{"compound": "Hf3TeSe", "space_group": "Cmcm", "method": "LDA (VWN)", "remark": "doubtful: it includes the strain energy of another functional's geometry", "energy of mixing from Hf3Te2 and Hf3Se2 in the I4/mmm structure [meV/atom]": 11.76}